Calculated properties

At the GGA-PBEsol level, Zn2SiO4 in Pbam shows a lowest optical phonon at the zone centre (negative if imaginary) of 76.93 cm⁻¹, a mean electronic relative permittivity of 4.262, a mean lattice thermal conductivity at 300 K of 6.363 W/(m K), a mean lattice thermal conductivity at 300 K with a single isotope of each element of 6.428 W/(m K) and a long-wavelength refractive index (mean over directions) of 2.064. Experiment gives Zn2SiO4 (willemite) a refractive index of 1.691 (natural mineral).